DFT results

Crystal & System & Method & Shortest interfacial C–Co bond, adsorbate C to surface Co [Å] & Shortest interfacial C–Al bond, adsorbate C to surface Al [Å] & Shortest interfacial H–Co bond, adsorbate H to surface Co [Å] & Shortest interfacial N–Al bond, adsorbate N to surface Al [Å] & Longest C–H bond in the adsorbed species [Å] & Longest C–N bond in the adsorbed species [Å] \\
\hline
CH$_{3}$N(CH$_{2}$)CH$_{2}$CH$_{2}$N(CH$_{3}$)CH$_{3}$ on Al/Co-terminated CoAl(110) in the presence of preadsorbed iodine (2.2 × 10¹⁴ atoms/cm²) & lateral cell area: 0.91 nm² & rev-vdW-DF2 & 2.09 & 2.41 & 1.70 & 2.12 & 1.18 & 1.52 \\